Relaxed structures from a DFT study of the ligand transfer F* + B(CH3)3 → CH3* + BF(CH3)2, which hands CH3 to the added Al atom (originally bonded to 5 F) on α-AlF3(01-12) with one added AlF3 unit

They can include metastable forms and reference structures, such as a clean host or a free molecule. Learned potentials proposed many of the starting structures, and made any amorphous part.

A slab (Al49BC3F147H9), relaxed in r2SCAN+rVV10 with the first 56 atoms held:
209
Lattice="13.872 0 0 0.5614 13.8607 0 0 0 30" pbc="T T F"
F 6.68 0.451 6
F 13.616 0.451 6.001
F 3.353 3.916 6
F 10.285 3.914 6.001
F 6.958 7.379 6.001
F 13.898 7.383 6
F 3.633 10.847 6
F 10.57 10.849 6
F 1.965 0.369 7.363
F 8.901 0.369 7.363
F 3.991 1.794 7.396
F 10.927 1.794 7.397
F 5.574 3.834 7.363
F 12.509 3.834 7.362
F 0.663 5.26 7.395
F 7.6 5.259 7.396
F 2.246 7.3 7.363
F 9.181 7.299 7.362
F 4.272 8.725 7.396
F 11.207 8.725 7.395
F 5.854 10.765 7.363
F 12.791 10.765 7.363
F 0.944 12.19 7.396
F 7.88 12.19 7.396
Al 0.153 0.141 7.579
Al 7.089 0.141 7.579
Al 3.762 3.606 7.579
Al 10.697 3.606 7.58
Al 0.434 7.072 7.579
Al 7.37 7.071 7.579
Al 4.042 10.536 7.579
Al 10.978 10.537 7.579
Al 3.605 0.18 7.966
Al 10.541 0.18 7.967
Al 0.277 3.646 7.966
Al 7.214 3.645 7.967
Al 3.886 7.111 7.966
Al 10.822 7.111 7.965
Al 0.559 10.576 7.966
Al 7.494 10.576 7.966
F 6.93 1.913 8.076
F 13.866 1.913 8.076
F 2.002 3.298 8.083
F 8.938 3.297 8.086
F 3.603 5.378 8.076
F 10.539 5.378 8.075
F 5.611 6.763 8.085
F 12.546 6.763 8.082
F 7.211 8.843 8.075
F 14.147 8.843 8.077
F 2.283 10.227 8.084
F 9.219 10.228 8.083
F 3.883 12.308 8.076
F 10.819 12.308 8.077
F 5.891 13.693 8.084
F 12.827 13.693 8.084
F 4.103 3.344 9.442
F 0.809 6.844 9.41
F 7.743 6.81 9.427
F 4.419 10.252 9.418
F 11.347 10.27 9.432
F 8.044 13.73 9.421
F 11.021 3.371 9.47
F 1.082 13.768 9.453
F 3.293 0.62 9.602
F 10.243 0.607 9.619
F 13.858 4.032 9.6
F 6.968 4.077 9.621
F 3.56 7.533 9.612
F 10.507 7.521 9.621
F 7.182 10.998 9.618
F 14.116 10.953 9.625
F 5.479 0.593 10.85
F 4.565 12.387 10.829
F 12.407 0.602 10.932
F 7.649 2.009 10.892
F 4.268 5.471 10.877
F 5.721 7.528 10.867
F 12.651 7.584 10.9
F 7.868 8.949 10.896
F 2.403 10.969 10.888
F 9.34 11.002 10.901
F 11.498 12.407 10.88
F 0.695 2.01 11.036
F 2.133 4.056 10.992
F 11.2 5.487 10.957
F 0.944 8.935 10.964
Al 7.226 0.278 11.136
F 9.079 4.084 11.05
Al 0.529 7.209 11.134
Al 7.467 7.204 11.144
Al 4.155 10.657 11.131
Al 0.289 0.253 11.211
Al 3.899 3.725 11.195
Al 10.824 3.74 11.247
Al 11.093 10.674 11.151
Al 3.761 0.258 11.301
Al 10.69 0.279 11.345
Al 0.387 3.767 11.315
Al 4.007 7.192 11.342
Al 7.349 3.74 11.371
F 13.951 5.535 11.45
Al 10.939 7.22 11.369
Al 0.689 10.663 11.376
Al 7.624 10.676 11.357
F 5.622 3.354 11.524
F 12.535 3.359 11.536
F 3.506 2.004 11.634
F 7.071 5.509 11.619
F 2.249 6.864 11.598
F 9.181 6.899 11.622
F 3.767 8.962 11.613
F 10.676 8.988 11.624
F 12.802 10.34 11.636
F 5.871 10.353 11.621
F 7.381 12.442 11.62
F 14.307 12.401 11.585
F 2.587 13.761 11.586
F 9.497 13.797 11.618
F 10.414 2.022 11.656
F 6.923 0.739 12.889
F 3.817 4.179 12.93
F 14.094 7.507 12.926
F 7.136 7.674 12.884
F 3.842 11.135 12.874
F 10.797 11.159 12.903
F 13.884 0.509 12.964
F 0.546 3.858 13.047
F 10.74 4.152 13.035
F 4.801 13.746 12.985
F 7.599 3.466 13.104
F 4.401 6.935 13.057
F 11.311 6.979 13.094
F 1.065 10.423 13.116
F 8.005 10.404 13.087
F 11.623 13.805 13.07
F 2.209 0.639 14.209
F 4.361 2.041 14.292
F 2.344 7.536 14.339
F 11.237 2.091 14.35
F 7.818 5.614 14.449
F 9.273 7.596 14.417
F 4.514 9.053 14.403
F 11.45 9.095 14.445
F 5.982 11.022 14.439
F 8.145 12.537 14.411
Al 7.312 0.409 14.537
F 9.075 0.612 14.519
F 2.253 3.357 14.511
Al 7.533 7.345 14.534
Al 4.242 10.785 14.517
F 12.936 11.048 14.491
Al 0.618 7.326 14.598
Al 11.192 10.83 14.553
F 1.277 12.516 14.572
Al 3.919 0.35 14.715
Al 0.465 0.41 14.715
F 13.909 2.134 14.68
Al 3.978 3.782 14.697
F 5.713 4.083 14.651
Al 10.882 0.398 14.835
Al 0.563 3.809 14.847
Al 10.941 3.826 14.816
F 9.215 3.479 14.947
F 12.709 4.227 14.877
Al 4.097 7.283 14.878
Al 11.026 7.33 14.922
Al 7.753 10.787 14.918
Al 7.471 3.857 14.954
F 0.935 5.599 14.958
Al 0.836 10.791 14.976
F 5.669 0.05 15.119
F 3.73 5.511 15.075
F 10.676 5.562 15.148
F 5.903 7.021 15.116
F 12.836 7.04 15.121
F 2.642 10.465 15.145
F 9.558 10.522 15.122
F 4.124 12.466 15.111
F 12.618 0.072 15.168
F 7.162 2.019 15.194
F 0.519 8.977 15.159
F 7.42 8.997 15.153
F 11.077 12.493 15.197
F 1.089 0.816 16.379
F 3.513 0.856 16.365
F 3.631 3.285 16.418
F 10.586 0.928 16.501
F 1.032 3.409 16.548
F 3.753 7.719 16.451
F 10.743 7.771 16.504
F 7.467 11.237 16.498
F 11.112 3.302 16.553
F 7.364 4.246 16.573
F 0.541 11.121 16.581
Al 2.31 2.105 17.037
H 13.022 1.618 17.554
B 10.858 2.146 17.555
H 8.669 2.598 17.631
C 12.215 1.821 18.259
C 9.505 2.374 18.295
H 12.122 0.952 18.913
H 9.247 1.5 18.897
C 2.322 2.034 18.949
H 12.524 2.665 18.882
H 9.59 3.22 18.983
H 2.835 1.142 19.315
H 1.308 2.012 19.353
H 2.828 2.9 19.382

A slab (Al49BC3F147H9), relaxed in r2SCAN+rVV10 with the first 56 atoms held:
209
Lattice="13.872 0 0 0.5614 13.8607 0 0 0 30" pbc="T T F"
F 6.68 0.451 6
F 13.616 0.451 6.001
F 3.353 3.916 6
F 10.285 3.914 6.001
F 6.958 7.379 6.001
F 13.898 7.383 6
F 3.633 10.847 6
F 10.57 10.849 6
F 1.965 0.369 7.363
F 8.901 0.369 7.363
F 3.991 1.794 7.396
F 10.927 1.794 7.397
F 5.574 3.834 7.363
F 12.509 3.834 7.362
F 0.663 5.26 7.395
F 7.6 5.259 7.396
F 2.246 7.3 7.363
F 9.181 7.299 7.362
F 4.272 8.725 7.396
F 11.207 8.725 7.395
F 5.854 10.765 7.363
F 12.791 10.765 7.363
F 0.944 12.19 7.396
F 7.88 12.19 7.396
Al 0.153 0.141 7.579
Al 7.089 0.141 7.579
Al 3.762 3.606 7.579
Al 10.697 3.606 7.58
Al 0.434 7.072 7.579
Al 7.37 7.071 7.579
Al 4.042 10.536 7.579
Al 10.978 10.537 7.579
Al 3.605 0.18 7.966
Al 10.541 0.18 7.967
Al 0.277 3.646 7.966
Al 7.214 3.645 7.967
Al 3.886 7.111 7.966
Al 10.822 7.111 7.965
Al 0.559 10.576 7.966
Al 7.494 10.576 7.966
F 6.93 1.913 8.076
F 13.866 1.913 8.076
F 2.002 3.298 8.083
F 8.938 3.297 8.086
F 3.603 5.378 8.076
F 10.539 5.378 8.075
F 5.611 6.763 8.085
F 12.546 6.763 8.082
F 7.211 8.843 8.075
F 14.147 8.843 8.077
F 2.283 10.227 8.084
F 9.219 10.228 8.083
F 3.883 12.308 8.076
F 10.819 12.308 8.077
F 5.891 13.693 8.084
F 12.827 13.693 8.084
F 11.081 3.344 9.424
F 0.808 6.804 9.42
F 7.75 6.804 9.424
F 4.423 10.26 9.415
F 11.35 10.272 9.424
F 8.043 13.727 9.412
F 4.128 3.357 9.457
F 1.074 13.756 9.458
F 3.279 0.62 9.6
F 10.244 0.606 9.62
F 6.894 4.085 9.606
F 13.854 4.053 9.623
F 3.573 7.518 9.617
F 10.503 7.533 9.614
F 7.179 10.998 9.615
F 14.112 10.996 9.614
F 5.468 0.598 10.825
F 4.566 12.402 10.838
F 12.397 0.604 10.944
F 0.67 2.013 10.944
F 7.618 2.017 10.861
F 2.14 4.063 10.933
F 9.07 4.075 10.85
F 4.278 5.474 10.94
F 11.207 5.487 10.894
F 5.738 7.523 10.873
F 12.664 7.535 10.873
F 0.942 8.942 10.868
F 7.878 8.946 10.892
F 2.408 10.989 10.869
F 9.338 10.994 10.882
F 11.487 12.416 10.89
Al 7.21 0.278 11.119
Al 10.819 3.746 11.141
Al 0.547 7.208 11.137
Al 7.485 7.206 11.137
Al 4.156 10.67 11.128
Al 11.095 10.677 11.14
Al 0.281 0.272 11.219
Al 3.887 3.733 11.215
Al 3.751 0.271 11.3
Al 7.36 3.747 11.317
Al 0.694 10.669 11.349
Al 10.681 0.286 11.363
Al 0.418 3.747 11.367
Al 4.018 7.209 11.351
Al 10.956 7.217 11.351
Al 7.625 10.678 11.35
F 3.512 2.016 11.623
F 10.416 2.053 11.616
F 5.628 3.4 11.611
F 12.526 3.432 11.62
F 7.111 5.504 11.621
F 14.024 5.517 11.6
F 2.263 6.893 11.615
F 9.201 6.89 11.614
F 3.771 8.976 11.599
F 10.7 8.978 11.614
F 12.806 10.346 11.608
F 5.874 10.354 11.609
F 7.378 12.445 11.61
F 14.316 12.419 11.621
F 2.58 13.787 11.605
F 9.479 13.823 11.609
F 6.886 0.757 12.858
F 10.482 4.209 12.886
F 7.175 7.655 12.885
F 14.095 7.671 12.873
F 3.859 11.141 12.865
F 10.773 11.14 12.875
F 13.894 0.678 12.964
F 7.824 3.482 13.032
F 3.631 4.13 12.97
F 4.795 13.822 12.992
F 11.021 0.019 13.087
F 0.791 3.532 13.081
F 11.335 6.95 13.076
F 4.426 6.981 13.061
F 1.088 10.353 13.056
F 7.993 10.402 13.077
F 2.189 0.676 14.278
F 5.792 4.159 14.256
F 1.233 12.493 14.321
F 4.309 2.098 14.376
F 11.145 2.166 14.442
F 12.637 4.13 14.443
F 2.381 7.615 14.389
F 9.317 7.579 14.409
F 4.546 9.091 14.393
F 11.466 9.083 14.433
F 12.931 11.034 14.377
F 8.121 12.545 14.372
Al 7.3 0.413 14.498
F 9.03 0.634 14.455
Al 10.903 3.897 14.535
F 0.934 5.637 14.455
F 7.872 5.621 14.546
Al 0.641 7.367 14.524
Al 7.578 7.378 14.537
Al 4.243 10.818 14.524
Al 11.196 10.824 14.521
F 5.99 11.042 14.464
Al 0.435 0.372 14.703
Al 3.897 0.398 14.732
Al 4.053 3.869 14.708
Al 7.472 3.855 14.796
Al 10.826 0.397 14.93
Al 0.562 3.87 14.914
Al 11.087 7.34 14.913
Al 4.136 7.357 14.882
Al 0.828 10.811 14.888
Al 7.764 10.809 14.916
F 4.123 12.505 15.036
F 5.67 0.112 15.122
F 12.586 0.085 15.076
F 0.226 2.106 15.061
F 7.157 2.084 15.072
F 2.351 3.546 15.103
F 9.24 3.6 15.15
F 10.754 5.541 15.134
F 3.839 5.595 15.061
F 5.957 7.049 15.108
F 12.879 7.038 15.101
F 0.508 9.006 15.136
F 2.632 10.496 15.108
F 9.559 10.499 15.084
F 11.057 12.456 15.148
F 7.457 9.014 15.157
F 0.964 0.091 16.406
F 3.512 0.725 16.443
F 4.64 3.565 16.4
F 10.505 0.818 16.51
F 6.997 4.167 16.47
F 0.268 4.27 16.508
F 10.768 7.732 16.499
F 3.865 7.777 16.472
F 0.496 11.228 16.464
F 7.513 11.268 16.495
H 6.195 1.644 17.478
B 5.73 3.835 17.469
Al 2.289 0.012 17.583
H 5.22 6.014 17.551
F 3.342 12.296 17.642
C 6.059 2.477 18.172
C 5.417 5.168 18.212
H 1.806 2.201 18.746
H 5.245 2.204 18.848
H 6.963 2.557 18.78
H 4.53 5.046 18.839
H 6.238 5.442 18.878
C 1.997 1.175 19.076
H 1.131 0.861 19.662
H 2.851 1.198 19.756

A slab (Al49CF146H3), relaxed in r2SCAN+rVV10 with the first 56 atoms held:
199
Lattice="13.872 0 0 0.5614 13.8607 0 0 0 30" pbc="T T F"
F 6.68 0.451 6
F 13.616 0.451 6.001
F 3.353 3.916 6
F 10.285 3.914 6.001
F 6.958 7.379 6.001
F 13.898 7.383 6
F 3.633 10.847 6
F 10.57 10.849 6
F 1.965 0.369 7.363
F 8.901 0.369 7.363
F 3.991 1.794 7.396
F 10.927 1.794 7.397
F 5.574 3.834 7.363
F 12.509 3.834 7.362
F 0.663 5.26 7.395
F 7.6 5.259 7.396
F 2.246 7.3 7.363
F 9.181 7.299 7.362
F 4.272 8.725 7.396
F 11.207 8.725 7.395
F 5.854 10.765 7.363
F 12.791 10.765 7.363
F 0.944 12.19 7.396
F 7.88 12.19 7.396
Al 0.153 0.141 7.579
Al 7.089 0.141 7.579
Al 3.762 3.606 7.579
Al 10.697 3.606 7.58
Al 0.434 7.072 7.579
Al 7.37 7.071 7.579
Al 4.042 10.536 7.579
Al 10.978 10.537 7.579
Al 3.605 0.18 7.966
Al 10.541 0.18 7.967
Al 0.277 3.646 7.966
Al 7.214 3.645 7.967
Al 3.886 7.111 7.966
Al 10.822 7.111 7.965
Al 0.559 10.576 7.966
Al 7.494 10.576 7.966
F 6.93 1.913 8.076
F 13.866 1.913 8.076
F 2.002 3.298 8.083
F 8.938 3.297 8.086
F 3.603 5.378 8.076
F 10.539 5.378 8.075
F 5.611 6.763 8.085
F 12.546 6.763 8.082
F 7.211 8.843 8.075
F 14.147 8.843 8.077
F 2.283 10.227 8.084
F 9.219 10.228 8.083
F 3.883 12.308 8.076
F 10.819 12.308 8.077
F 5.891 13.693 8.084
F 12.827 13.693 8.084
F 11.034 3.353 9.426
F 0.812 6.846 9.406
F 7.741 6.805 9.427
F 4.417 10.25 9.418
F 11.349 10.275 9.431
F 8.043 13.734 9.424
F 4.088 3.347 9.458
F 1.081 13.784 9.462
F 3.295 0.618 9.604
F 10.252 0.603 9.624
F 13.891 4.012 9.613
F 6.956 4.063 9.625
F 3.562 7.527 9.613
F 10.498 7.538 9.612
F 14.118 10.95 9.625
F 7.182 10.993 9.619
F 5.478 0.588 10.848
F 4.565 12.383 10.831
F 12.408 0.614 10.942
F 7.656 2.008 10.91
F 4.264 5.462 10.88
F 11.199 5.493 10.895
F 5.721 7.515 10.871
F 12.652 7.59 10.886
F 7.867 8.941 10.902
F 2.403 10.965 10.891
F 9.338 10.999 10.894
F 11.502 12.414 10.894
F 9.075 4.091 10.989
F 0.947 8.934 10.967
Al 7.225 0.273 11.143
F 0.688 2.021 11.1
F 2.124 4.052 11.091
Al 0.531 7.212 11.129
Al 7.467 7.197 11.145
Al 4.155 10.653 11.133
Al 11.093 10.68 11.15
Al 0.285 0.252 11.225
Al 3.907 3.72 11.215
Al 10.813 3.743 11.158
Al 3.762 0.253 11.305
Al 4.006 7.185 11.344
Al 10.94 7.227 11.345
Al 10.692 0.285 11.369
Al 7.359 3.734 11.386
Al 0.371 3.775 11.353
F 13.94 5.541 11.43
Al 0.688 10.663 11.38
Al 7.625 10.672 11.359
F 12.508 3.368 11.504
F 3.515 2.001 11.642
F 10.403 2.046 11.633
F 5.638 3.346 11.552
F 7.08 5.498 11.627
F 2.247 6.859 11.594
F 9.186 6.889 11.611
F 3.768 8.955 11.612
F 10.675 8.988 11.616
F 5.871 10.346 11.619
F 12.802 10.336 11.633
F 7.381 12.436 11.621
F 14.304 12.398 11.579
F 2.587 13.763 11.586
F 9.497 13.798 11.62
F 6.898 0.733 12.89
F 3.86 4.183 12.945
F 10.698 4.205 12.942
F 14.093 7.489 12.925
F 7.137 7.648 12.887
F 3.843 11.124 12.876
F 10.79 11.156 12.892
F 13.888 0.482 12.977
F 4.792 13.74 12.99
F 11.072 0.007 13.09
F 7.688 3.485 13.133
F 0.365 3.932 13.114
F 4.395 6.921 13.058
F 11.318 6.966 13.064
F 1.064 10.42 13.118
F 8.002 10.396 13.087
F 2.199 0.626 14.235
F 4.327 2.034 14.298
F 2.335 7.481 14.344
F 9.062 0.623 14.413
F 11.238 2.165 14.393
F 9.274 7.59 14.375
F 4.502 9.034 14.393
F 11.445 9.096 14.404
F 5.98 10.996 14.439
F 8.135 12.528 14.428
Al 7.323 0.405 14.535
F 2.221 3.429 14.467
F 7.84 5.602 14.507
Al 7.535 7.334 14.54
Al 4.24 10.769 14.52
Al 11.185 10.835 14.545
F 12.935 11.029 14.494
Al 10.924 3.882 14.631
Al 0.609 7.312 14.602
F 1.276 12.499 14.599
Al 3.914 0.336 14.725
Al 0.447 0.391 14.736
F 13.927 2.125 14.671
Al 3.973 3.773 14.707
F 5.727 4.046 14.669
Al 10.849 0.413 14.916
Al 0.536 3.795 14.905
Al 4.098 7.269 14.882
Al 11.02 7.363 14.887
Al 7.753 10.777 14.927
Al 7.486 3.84 15.014
F 0.867 5.587 15.023
Al 0.829 10.779 14.987
F 5.671 0.067 15.119
F 9.296 3.521 15.114
F 12.622 4.122 15.145
F 3.748 5.498 15.098
F 10.693 5.57 15.092
F 5.903 7.006 15.111
F 12.814 7.044 15.1
F 2.64 10.452 15.148
F 9.553 10.496 15.116
F 4.131 12.45 15.113
F 12.611 0.075 15.16
F 7.199 2.02 15.199
F 0.524 8.959 15.154
F 7.426 8.979 15.157
F 11.055 12.474 15.16
F 1.067 0.802 16.403
F 3.508 0.822 16.382
F 3.593 3.251 16.406
F 3.753 7.718 16.449
F 10.515 0.89 16.479
F 10.726 7.773 16.473
F 7.452 11.208 16.505
F 1.036 3.374 16.573
F 7.356 4.225 16.626
F 0.528 11.073 16.595
Al 2.301 2.055 17.065
C 2.324 2.01 18.976
H 2.853 1.133 19.354
H 1.312 1.978 19.386
H 2.816 2.891 19.394
